{"compound": "Nb4V2C3N3", "space_group": "C2/m", "method": "PET-OMat-S (machine-learned potential)", "shear modulus (Hill average) [GPa]": 139.4, "Young's modulus (Hill average) [GPa]": 356.6}
{"compound": "GaAlInP3(11-20) surface", "space_group": "P3m1", "system": "5.9 Å thick", "method": "DFT-PBEsol", "electron affinity [eV]": 5.0}
{"compound": "CrTiHfN3(0 1 0) surface", "space_group": "Imm2", "system": "6.5 Å thick", "method": "optB88-vdW", "work function [eV]": 3.1}
{"compound": "Fe5Co", "space_group": "Cmmm", "method": "DFT-PBEsol", "volume [Å³/atom]": 11}
{"compound": "CsCl-type LiAg", "space_group": "Pm-3m", "system": "(110) surface, 13.5 Å film", "method": "DFT-PBE", "work function [eV]": 3.5}
{"compound": "BiSbS3", "space_group": "Cm", "system": "ultrathin sheet, layer count 2", "method": "PET-MAD-S 1.6+D3(BJ) (machine-learned potential)", "cleavage energy [J/m2]": 0.3}
{"compound": "GeSi2N4", "space_group": "P2_1/m", "method": "PBE0@PBE", "calculated band gap [eV]": 5.8}
{"compound": "ordered Hf0.125Ti0.875Si", "space_group": "Pm", "system": "neutral titanium vacancy (site 2 of 7), supercell size: 32 atoms", "method": "DFT-PBE", "density of states within about 0.4 eV of the Fermi level [states/eV per atom]": 0.477}